Computed values

Interstitial B in ZrSi2 (space group Cmcm) (most stable site, B takes a site of Si and pushes that atom out, B next to 3 Si, host Si displaced off the lattice sites) was studied in r²SCAN, where its energy quantum of the softest of the three localised boron vibrations with the host held fixed equals 39 meV, its B vibrational energy ħω (middle of three modes, frozen host lattice) equals 60 meV and its highest vibrational mode energy ħω of B (host atoms fixed) equals 69 meV.